DFT results

Formula & System & Functional & Remark & ¹⁷O quadrupolar coupling constant C_Q [MHz] & Electric field gradient asymmetry parameter \\
\hline
a-InGaZnO (In:Ga:Zn = 5:1:6) & O atom (bonded to 1 In and 3 Zn at 1.95 to 2.29 Å), sample 5, generated by quenching, no defect introduced & r²SCAN & such values missed their lab check; a learned potential made the glass & 3.82 & 0.46 \\